According to r2SCAN+D3(BJ), an As atom occupying a Se lattice site (As_Se) (site 2 of 7) in Zr2Hf2SSe7 (P3m1, No. 156) (1 of 28 replaced) has a lattice constant a of 3.754 Å, a lattice constant c of 24.33 Å, a mean distance from the doped site to its 3 nearest neighbours of 2.688 Å and a change in volume per atom of -1.102 %.
According to DFT (r2SCAN), Al2NiRh (P4/mmm, No. 123) (remark: doubtful: the average over energy may be far from the value at the Fermi level itself, and can even change the other way) has a density of states within about 0.4 eV of the Fermi level of 0.469 states/eV per atom.
At the DFT-PBEsol level, AlCuNi (I4mm, No. 107) shows a formation energy of -0.36 eV/atom.
At the MS0 level, a (100)-oriented B2NP surface (Pmn2_1, No. 31) (t_film = 10.0 Å) shows a calculated smallest direct gap of 2.280 eV.
According to DFT (r2SCAN), Al3Ga3As5Sb (Pm, No. 6) has a lattice constant a of 7.047 Å, a lattice constant b of 4.072 Å and a lattice constant c of 9.961 Å.
According to hybrid DFT (HSE06), Cu11NiPt4 (Fmmm, No. 69) has a density of states within about 0.4 eV of the Fermi level of 0.348 states/eV per atom.
At the DFT-PBEsol level, Cu substituting for Ni (site 2 of 4) in Sc3Ni7P4 (C2/m) (1 in 14) shows a substitution energy of 0.58 eV.
At the hybrid DFT (HSE06) level, the (0001) surface of Mg4IrCu2 (R-3m) (21.1 Å film) (remark: doubtful: it includes the strain energy of another functional's geometry) shows a surface energy of 0.84 J/m2.
At the hybrid DFT (HSE06) level, a (100)-oriented PtV3N surface (C2/m, No. 12) (t_film = 4.4 Å) (remark: doubtful: it includes the strain energy of another functional's geometry) shows a surface energy of 2.67 J/m2.
At the DFT-PBEsol level, In2Ba3As2P2 (Cm, No. 8) shows a volume of 29.4 Å³/atom.
At the DFT (r2SCAN) level, Ta4C2N (R-3m, No. 166) shows a lattice constant a of 3.139 Å, a lattice constant c of 30.17 Å, a density of 14.74 g/cm³, a mean distance to the nearest neighbour of 2.184 Å and a shortest distance between two atoms of 2.161 Å.
According to PET-OMAD-S (machine-learned potential), a (010)-oriented HgK2Cl4 surface (C2/m, No. 12) (t_film = 6.2 Å) has a surface energy of 0.18 J/m2.